Fe$_2$Co$_5$Pd$_3$ [P3m1] by WC => DOS near E$_F$ (about ±0.2 eV) 1.173 states/eV per atom, spin polarization around the Fermi energy -57.56 %, highest spin moment of any atom 2.467 Bohr magnetons
ScIn$_3$B$_3$ [R3m] by DFT (PBEsol) => DOS near E$_F$ (about ±0.2 eV) 0.400 states/eV per atom
NiCuAl$_2$ [P4/mmm], +1.5% isotropic strain within the (001) plane by DFT (PBE) => DOS near E$_F$ (about ±0.2 eV) 0.257 states/eV per atom, Fermi-surface average of v$_F$ 8.651 10⁵ m/s, E$_{strain}$ 2.512 meV/atom, ⟨σ$_∥$⟩ (tension positive) 2.009 GPa
C40 TaGe$_2$, uniaxial strain ∥ [0001]: -1.5% by optB88-vdW => DOS near E$_F$ (about ±0.2 eV) 0.360 states/eV per atom, axial stress under uniaxial loading (tensile positive) -5.679 GPa
Ag$_2$NiSn [P4/nmm] by DFT (PBE) => DOS near E$_F$ (about ±0.2 eV) 0.487 states/eV per atom
MnP-type NiSi [Pnma], at 2.5 GPa by DFT (PBEsol) => DOS near E$_F$ (about ±0.2 eV) 0.250 states/eV per atom
Hg$_2$H [P$\bar{3}$m1] by PBE+D3 => DOS near E$_F$ (about ±0.2 eV) 0.238 states/eV per atom, Fermi-surface average of v$_F$ 10.75 10⁵ m/s
Ti$_2$Nb$_2$VN$_5$ [R3m] by DFT (LDA) => DOS near E$_F$ (about ±0.2 eV) 0.475 states/eV per atom
TaWAs2Cl2 [P-6m2], at 2 GPa by PBE+D3(BJ) => DOS near E$_F$ (about ±0.2 eV) 0.518 states/eV per atom
Hf$_3$Nb$_3$C$_4$ [P3m1], at a pressure of 2.5 GPa by optB88-vdW => DOS near E$_F$ (about ±0.2 eV) 0.507 states/eV per atom
LiTiO$_2$ [R$\bar{3}$m] by r2SCAN+rVV10 => DOS near E$_F$ (about ±0.2 eV) 0.525 states/eV per atom, Fermi-surface average of v$_F$ 2.904 10⁵ m/s
K4CuP2 [R-3m], on the lattice of K4CdP2 by PBEsol+D3 => DOS near E$_F$ (about ±0.2 eV) 0.555 states/eV per atom, spin polarization around the Fermi energy -46.81 %, highest spin moment of any atom 0.156 Bohr magnetons